Computed values

monoclinic SrN6 (strontium nitride) (space group P21/m), uniaxial [100] strain of +1.5% by HSE06+BSE => binding energy of the lowest direct exciton 2.520 eV, reflectance at 589 nm 8.418 %, refractive index at 589 nm 1.817
monoclinic CHN5O3 (space group Cc), uniaxial [001] strain of -2.4% by HSE06+BSE => binding energy of the lowest direct exciton 4.159 eV, energy of the lowest bright exciton 3.039 eV